* dissociation of adsorbed N2H4 into adsorbed NH2NH and H on CO-precovered Ru(0001) (9.8 CO per nm²), 1.02 nm² of surface per periodic cell: r²SCAN+rVV10//rev-vdW-DF2 (remark: not checked against measurements) surface reaction energy ΔE, each adsorbate in its own cell -0.47 eV
* ZrSiO4 glass, one N2 molecule, most stable site in a single supercell, center 2.44 Å from the nearest unperturbed host atom, shortest guest–host distance d(N–O) = 2.52 Å, static: r²SCAN+rVV10 (remark: a learned potential made the glass; bonds of the glass change) ω_harm of the guest (highest mode, fixed host) 2470 1/cm, 2nd highest harmonic normal-mode frequency of the gas species with the glass network fixed 310 1/cm, 3rd highest harmonic frequency of the guest (host atoms fixed) 260 1/cm, 4th highest harmonic eigenfrequency of the guest with the glass immobilised 160 1/cm, 5th highest harmonic eigenfrequency of the guest with the glass immobilised 110 1/cm, 6th highest harmonic eigenfrequency of the guest with the glass immobilised 100 1/cm
* bare Ir(111), band of the Mo-O stretch of O bonded to Ir and Mo (one mode per cell) at the reacting site after the step MoOCl4 → MoOCl3* + Cl*, 1.0 nm² cell: rev-vdW-DF2 (remark: not checked against measurements; the product may have lower forms) IR intensity per cell from the dynamic dipole normal to the surface 0.1 km/mol
* cubic CaF2, H in an interstitial position (H_i), net spin moment: 0 μB for charge +1, 1 μB for charge 0: r²SCAN + one-dimensional multiphonon theory with HSE06 coupling (remark: one charge is never the lowest (negative U); one vibration describes it poorly; from an extrapolated curve; other routes probably dominate; such values missed their lab check badly, and real capture can be far faster) direct multiphonon electron capture cross-section at 300 K, charge state +1 7.9e-22 cm²
* CF2 on fluorinated α-Al2O3(0001) with 5.1 nm⁻² terminal F and 5.1 nm⁻² bridging F, adsorbed as the whole molecule, 0.73 per square nanometre: rev-vdW-DF2//r²SCAN+rVV10 (remark: not checked against measurements) ΔE_ads (negative means binding) -0.93 eV
* CH3OH* on Rh(211) with C5H5 preadsorbed at 1.7 nm⁻², 1.78 nm² of surface per periodic cell: optB88-vdW//rev-vdW-DF2 (remark: the same calculation in rev-vdW-DF2 missed its lab check on clean surfaces; the search may have missed a lower arrangement of the layer; the clean surface's cell may differ in width) shift in adsorption energy vs. the clean surface (positive if weaker) 0.09 eV
* gaseous Cu(acac)(thf), name: (acetylacetonato)(tetrahydrofuran)copper: B2GP-PLYP-D3(BJ)//ωB97X-D3(BJ) (remark: not checked against measurements; the ion is at best metastable) negative-ion vertical detachment energy (ion made up of loosely held fragments) 0.99 eV
* arsenic vacancy near the interface of (110)-oriented In0.5Ga0.5As with Al2O3, IF 1, upper (110) In0.5Ga0.5As face against Al2O3, depth 5.0 Å in In0.5Ga0.5As, NN: 2 Ga, 2 In: DFT-HSE06 (remark: one site in one model; includes a wider rearrangement of the stack; this method missed its lab check) (+1/-1) charge transition level above the VBM of In0.5Ga0.5As 0.50 eV, depth of the (+1/-1) level below the In0.5Ga0.5As conduction band minimum 0.02 eV, +1/-1 trap level above the valence band edge of amorphous Al2O3 4.56 eV, conduction band minimum of amorphous Al2O3 minus the (+1/-1) charge transition level 0.88 eV
* bare cubic TaN(100), recoil ejection of N from the surface, N on top of the slab, bound to the surface by 5 N-Ta bonds, kicked 50° off the outward normal along a random unobstructed azimuth, 0.77 nm² lateral cell, 0 K: r²SCAN+rVV10 on r²SCAN geometries (remark: not checked against measurements; r2SCAN probably overstates the slab's magnetism) unrelaxed removal energy of neutral N (all atoms fixed) 7.56 eV
* bare wurtzite ZnO(10-10), ligand transfer O* + WOF4 → O-WOF3* + F*, which hands F to a top Zn atom (originally bonded to 3 O), 1.34 nm² cell: r²SCAN+rVV10 Bader atomic charge of the reacting zinc atom in the transition-state structure 1.32 e, Bader atomic charge of the reacting oxygen atom in the transition-state structure -1.16 e, Bader atomic charge of the reacting tungsten atom in the transition-state structure 3.14 e, Bader atomic charge of the reacting fluorine atom in the transition-state structure -0.76 e
* HfSiO4 glass, reaction Si-O + H2S → Si-SH + H-O of one molecule with one Si-O bond, lowest of all such bonds tested: PBE0-D3(BJ) on r²SCAN+rVV10 geometries (remark: barely checked against measurements; a learned potential made the glass; probably about 0.2 eV too low, to judge by coupled cluster on molecules; the search is unsure in glasses with a metal; the molecule may have easier ways to react; the attacked bond doesn't fully break; a higher saddle may lie on the way) ΔE‡ (relative to the separated gas molecule and glass) 0.18 eV
* Si, Si–Bi defect pair (Si_i–Bi_Si), ground-state configuration in each charge state: DFT-HSE06 ΔE_f (q = -1, E_F = E_VBM) at a hydrostatic volume change ΔV/V_0 = -1.5% 221 meV, ΔE_f (q = -1, E_F = E_VBM) at a hydrostatic volume change ΔV/V_0 = +1.5% -219 meV, formation energy shift for q = -1 at E_F = E_V under -2% in-plane biaxial strain on (001), energetically preferred orientation -282 meV, formation energy shift for q = -1 at E_F = E_V under +2% in-plane biaxial strain on (001), energetically preferred orientation -842 meV, formation enthalpy change of the defect in charge state -1 with uniaxial loading along [110] to -1% strain, preferred orientation, Fermi energy at the valence-band edge -120 meV, formation enthalpy change of the defect in charge state -1 with uniaxial loading along [110] to +1% strain, preferred orientation, Fermi energy at the valence-band edge -233 meV
* amorphous Si3N4 with 4.3 NH2 and 4.3 NH per nm², band of the scissor of NH2 bonded to Si (mixed with the scissor of NH2 bonded to Hf and Si; 3 modes per cell) at the reacting site after the step N-H* + HfCl4 → N-HfCl3* + HCl, 1.2 nm² cell: r²SCAN+rVV10 (remark: such values missed their lab check in r2SCAN+rVV10; one small patch, and a learned potential made the glass; the product may have lower forms) intensity-weighted average harmonic wavenumber 1535 1/cm, harmonic frequency with H replaced by D 1151 1/cm
* bare (110)-oriented molybdenum surface, F atom (bonded to C, and to Mo of the surface; one of 2 alike) of intact adsorbed CF2, adsorbed at an areal density of 0.89/nm²: r²SCAN+rVV10 (remark: at best metastable, as a reacted form is lower) length of the F–C bond 1.41 Å, F–Mo(surf) bond length 2.39 Å, height above the topmost non-hydrogen atom of the adsorbate-free surface 2.3 Å
* amorphous SiO2 surface with 4.1 OH nm⁻², etch step (*O)2Si(OH)2 + HF(g) + NH3(g) → (*O)2SiF(OH) + H2O(g) + NH3(g) (HF replacing OH, with NH3 as the proton's relay), 1.45 nm² cell, Si site starting with 1.60, 1.63, 1.64 and 1.64 Å bonds to O: HSE06-D3(BJ)//r²SCAN+rVV10 (remark: r2SCAN+rVV10 missed its lab check on barriers; one patch of a glass that a learned potential made; one site of one small amorphous model; the surface is metastable, as it has a lower form) activation energy from the adsorbed state 0.86 eV, E_TS − E_separated reactants -0.89 eV, reverse barrier from the adsorbed products 0.13 eV, overall activation energy with desorption included, taken as the largest climb from any state to a later one 1.56 eV
* Sc/W co-doped tetragonal HfO2 (P42/nmc) with 12.5% Sc and 6.25% W on the cation sites, zero external stress, random alloy modelled by one Hf26Sc4W2O64 SQS: DFT-HSE06 (remark: the same calculation in r2SCAN+rVV10 missed its lab check; the tetragonal cell is distorted, and is tetragonal only on average) mean static dielectric constant at fixed strain 33.0, smallest principal component of the clamped static dielectric tensor 22.4, ε_2^S (static, ε_1^S ≤ ε_2^S ≤ ε_3^S, principal values) 35.9, highest principal static relative permittivity at constant strain 40.7
* a-In–Ga–Zn–O with cation ratio In:Ga:Zn = 2:1:1, O vacancy holding one H (charge 0; with one electron trapped on metals): HSE06 on r²SCAN geometries (remark: not checked against measurements; a learned potential made the glass; such forms are almost never the stable ones; some sites may ionize in a larger cell; some sites ionize in HSE06; some sites have a separate and much higher structure than the next lower charge's) SD of the complete ESR hyperfine pattern from In, Ga and H (12-site average) 279.8 mT, σ of the entire EPR pattern (In, Ga and H hfs), min of 12 sites 45.0 mT, maximum standard deviation of the full EPR spectrum due to In, Ga and H hyperfine coupling among 12 sites 795.2 mT, 1σ spread over 12 sites in the rms width of the full EPR spectrum due to In, Ga and H hyperfine splittings 221.5 mT
* glassy phosphosilicate network of composition Si32P4O74 with 0.125 P atoms per Si, reaction Si-O + CH3OH → Si-OCH3 + H-O of one molecule with one Si-O bond, for a single site chosen for its low-energy transition state, bond length 1.63 Å, the Si under attack bound to 4 O and the departing O to 1 P and 1 Si at 155° to that bond: r²SCAN+rVV10 (remark: barely checked against measurements; the glass is a bond-switching model; probably about 0.2 eV too low, to judge by coupled cluster on molecules) ΔE‡ (relative to the separated gas molecule and glass) 0.19 eV, barrier to reaction from the molecule's energetically most favourable state beside the bond 0.74 eV
* ordered Hf0.5Zr0.5O2 (No. 7), W–Al defect pair (W_Hf–Al_Zr), polar orthorhombic phase, Hf and Zr in alternate (001) planes, charge +2, spin 1/2, about C1 symmetry, nucleus: O with 1 W at 1.97 Å and 2 Zr at 2.09 to 2.39 Å, 2.7 Å from the atom with the most spin: DFT-HSE06 smallest-magnitude principal value of the ¹⁷O hyperfine tensor -0.78 MHz, oxygen-17 hyperfine interaction tensor eigenvalue with the middle absolute value -0.86 MHz, largest-magnitude principal value of the ¹⁷O hyperfine tensor -21.7 MHz, core contribution to the ¹⁷O Fermi contact term 5.76 MHz
* 2H-MoSe2 (No. 194), Rh atom occupying a Mo lattice site (Rh_Mo): DD-RSH-CAM PL FWHM (300 K, hole capture, initial charge -1) 0.19 eV
* a-In–Ga–Zn–O with cation ratio In:Ga:Zn = 4:2:3, O atom (bonded to 2 In, 1 Ga and 1 Zn; 3.02 Å from the defect) at an O vacancy holding one H (charge -1; as H on metal; the missing O was bonded to 1 In, 1 Ga and 1 Zn; nearest metals Ga at 1.8 Å, Zn at 2.5 Å, In at 2.6 Å, Zn at 3.0 Å and In at 3.5 Å): LAK on r²SCAN geometries (remark: such values missed their lab check; a learned potential made the glass; it may ionize in a larger cell; metals trap two of the electrons, and in HSE06 such forms are almost never as stable as charge +1) ¹⁷O C_Q 2.64 MHz
* a-In–Ga–Zn–O with cation ratio In:Ga:Zn = 2:3:1, O atom (neighbours Ga at 1.87 Å (which has 4 O), Ga at 1.88 Å (4 O), In at 2.09 Å (4 O); 3.1 Å from the defect) at an O vacancy holding one H (charge +1; as H on metal; the missing O was bonded to 2 In and 2 Ga; nearest metals Ga at 1.9 Å, Ga at 2.4 Å, In at 2.4 Å, In at 2.8 Å and In at 3.4 Å): HSE06 on r²SCAN geometries (remark: such values missed their lab check; a learned potential made the glass) ¹⁷O C_Q 6.08 MHz, quadrupolar asymmetry parameter η_Q 0.23
* wurtzite Zn0.67Mg0.33O with Ca on 4.17% of the cation sites, stress-free, one quasi-random Zn30Mg16Ca2O48 cell, lowest unconstrained path found for polarization reversal in 48 formula units: HSE06 on r²SCAN+rVV10 geometries theoretical energy band gap (at the transition state) 3.42 eV
* gas-phase abstraction Sb(N(CH3)2)3 + O → Sb(CH3NCH2)(N(CH3)2)2 + OH: PBE0-D3(BJ)//ωB97X-D3(BJ) enthalpy change of the reaction at 298 K -60.4 kJ/mol